1. HfIrSn (F-43m): vdW-DF2 lowest q = 0 optical phonon frequency ν_opt (minus sign if imaginary) 119.8 cm-1
2. LuNbO4 (F-43m): PBEsol lowest q = 0 optical phonon frequency ν_opt (minus sign if imaginary) 53.29 cm-1, direction-averaged optical dielectric constant 2.379, n_∞ (orientational average) 1.542, signed birefringence (n_ε − n_ω) 0.000